First-principles data

When an O atom (neighbours Ga at 1.82 Å (which has 4 O), Ga at 1.84 Å (4 O), In at 2.23 Å (6 O); 2.35 Å from the defect) at interstitial H (charge -1; as H on metal; nearest metals Ga at 1.6 Å, Zn at 2.0 Å, Ga at 2.7 Å, Ga at 2.8 Å and Zn at 3.0 Å) in a-InGaZnO4 (cooling rate 3 K/ps) is calculated with r²SCAN ΔSCF (remark: not checked against measurements; a learned potential made the glass; usually not the lowest form at this charge; without the cell's charged background, about 0.2 eV higher per unit of positive charge), the O 1s XPS binding energy shift vs. the mean over O atoms in the defect-free film is -0.01 eV.

We ran HSE06 ΔSCF on r²SCAN geometries on an O atom (of a hydroxyl; neighbours In at 2.25 Å (which has 5 O), In at 2.30 Å (6 O), In at 2.35 Å (6 O); H at 0.996 Å; 1.0 Å from the defect) at interstitial H (charge +1; as a hydroxyl; nearest metals In at 2.6 Å, In at 2.6 Å, In at 2.9 Å, In at 3.0 Å and In at 3.2 Å) in amorphous In2O3 (remark: a learned potential made the glass; without the cell's charged background, about 0.2 eV higher per unit of positive charge) and found that its O 1s XPS binding energy shift vs. the mean over O atoms in the defect-free film is 1.45 eV.

We ran LAK ΔSCF on r²SCAN geometries on an O atom (neighbours Zn at 1.94 Å (which has 3 O), Zn at 1.95 Å (4 O), In at 2.10 Å (6 O), Zn at 2.16 Å (4 O); 2.48 Å from the defect) at interstitial H (charge -1; as H on metal; nearest metals Zn at 1.7 Å, Zn at 1.8 Å, Zn at 2.5 Å, Zn at 2.6 Å and Zn at 3.0 Å) in amorphous indium-zinc oxide (1:3 In:Zn) (remark: not checked against measurements; a learned potential made the glass; usually not the lowest form at this charge; includes a lasting rearrangement of the glass; without the cell's charged background, about 0.2 eV higher per unit of positive charge) and found that its O 1s XPS binding energy shift vs. the mean over O atoms in the defect-free film is -0.49 eV.

When the O atom (of those within 4 Å) whose 1s level changes most at an O vacancy (charge 0) in amorphous In-Ga-Zn oxide (In:Ga:Zn = 1:1:2) is calculated with LAK ΔSCF on r²SCAN geometries (remark: not checked against measurements; a learned potential made the glass; some sites may ionize in a larger cell; some sites aren't minima in HSE06; some sites include a lasting rearrangement of the glass), the site-averaged O 1s CLS (21 sites, site BE minus mean O BE in the defect-free film) is -0.19 eV, the shift in O 1s core-electron binding energy (ΔCEBE) from the O average of the film without defects, minimum of 21 sites is -1.17 eV, the O 1s binding energy minus its mean over O atoms in the defect-free film, highest of 21 sites is 0.78 eV, the 1σ width of the O 1s core-level shift (CLS) distribution for 21 sites is 0.47 eV, the mean shift in O 1s core-electron binding energy (ΔCEBE) across the 4 sites whose first coordination shell is 1 In, 1 Ga and 2 Zn, measured from the O average in the defect-free film is -0.11 eV and the O 1s XPS binding energy shift from the oxygen average of the defect-free film, mean of the 3 sites coordinated to 1 In and 3 Zn is -0.16 eV.

We ran r²SCAN ΔSCF on HSE06 geometries on an O atom (bonded to 1 Si at 1.64 Å and 2 Hf at 2.14 to 2.16 Å; 0.4 Å into the amorphous SiO2 from the SiO2/HfO2 interface nearest the channel's upper face) in a stack of HfO2/SiO2 doped with La on (001)-oriented Si (remark: atoms' shifts narrowly missed their lab check; one small model of the interface) and found that its O 1s BE shift (vs. mean line inside the a-SiO2 on top of the channel) is -0.50 eV.

When an O atom (bonded to H and C, and to Zr of the surface; donating an H bond to O) of intact adsorbed EtOH on hydroxylated monoclinic ZrO2(-111), with 4.5 bridging OH per nm² (coverage 0.75 per nm²) is calculated with HSE06 ΔSCF on r²SCAN+rVV10 geometries (remark: not checked against measurements; a bond of the surface opens), the core-level O 1s binding-energy shift (relative to O bonded to H and C in gaseous EtOH) is -1.56 eV.

We ran PBEsol ΔSCF on r²SCAN geometries on F on the O site (F_{O}) in quartz (silicon dioxide) in P3221, No. 154 (charge +1, atom: O with 2 Si at 1.58 to 1.64 Å, 2.6 Å from the defect) (remark: such values missed their lab check) and found that its O 1s core-electron binding energy shift (ΔCEBE) relative to the pristine lattice is 1.51 eV.

When an O atom (bonded to 4 Al at 1.78 to 1.95 Å; 3.3 Å into the amorphous Al2O3 from the electrode's outer plane) in a stack of W(110)/a-Al2O3/W(110) stack with 6.2 extra O atoms per nm² is calculated with r²SCAN ΔSCF (remark: atoms' shifts narrowly missed their lab check; one small model of the interface; the stack has a lower, rebuilt form; the shift's zero is unsure by a few tenths of an eV), the O 1s BE shift (reference: mean peak position in amorphous Al2O3, 3–5.5 Å from the metal) is 0.37 eV.

We ran r²SCAN ΔSCF on an O atom (of a hydroxyl; neighbours Zn at 2.02 Å (which has 4 O), In at 2.12 Å (5 O); H at 0.978 Å; 0.98 Å from the defect) at interstitial H (charge +1; as a hydroxyl; nearest metals Zn at 2.4 Å, In at 2.4 Å, Zn at 2.6 Å, Ga at 2.7 Å and Zn at 2.9 Å) in a-In–Ga–Zn–O with cation ratio In:Ga:Zn = 2:2:1 (remark: a learned potential made the glass; without the cell's charged background, about 0.2 eV higher per unit of positive charge) and found that its O 1s XPS binding energy shift vs. the mean over O atoms in the defect-free film is 1.35 eV.

When an O atom (bonded to 1 Si at 1.59 Å and 1 Al at 1.71 Å with an angle of 119°; 2.7 Å from the defect's centre; 0.4 Å into the amorphous SiO2 from the interface) at an O vacancy (charge +2; 1.2 Å into the amorphous Al2O3 from the interface) in a stack of amorphous Al2O3 on amorphous SiO2 is calculated with r²SCAN ΔSCF on HSE06 geometries (remark: atoms' shifts narrowly missed their lab check; one small model of the interface; includes a wider rearrangement of the stack), the O 1s core-level shift (CLS) referenced to the same atom in the defect-free cell is 0.40 eV.

When an O atom (neighbours Ga at 1.85 Å (which has 4 O), Ga at 1.87 Å (5 O), Zn at 2.08 Å (4 O)) in amorphous gallium-zinc oxide (5:1 Ga:Zn) (sample 2, generated by quenching, no defect introduced) is calculated with HSE06 ΔSCF on r²SCAN geometries (remark: not checked against measurements; a learned potential made the glass), the O 1s XPS binding energy shift vs. the mean over O atoms in the defect-free film is -0.09 eV.

We ran HSE06 ΔSCF on an O atom (bonded to 2 Si at 1.61 to 1.67 Å with an angle of 134°; 3.0 Å from the defect's centre; 1.4 Å into the amorphous SiO2 from the interface) at a Si dangling bond (backed by two Si and one Ge, a centre of the Pb family) with B in place of the Si (charge -1; spin moment 1 μB; 1.1 Å into the Si0.5Ge0.5 from the interface) in a stack of Si0.5Ge0.5(001)/SiO2 heterostructure with the Si0.5Ge0.5 epitaxially strained to Si (remark: atoms' shifts narrowly missed their lab check; one small model of the interface; the alloy is an ordered stand-in; the mean of any spin-split line) and found that its EB − ⟨EB⟩ for O 1s (average taken inside the amorphous SiO2 without the defect) is -1.42 eV.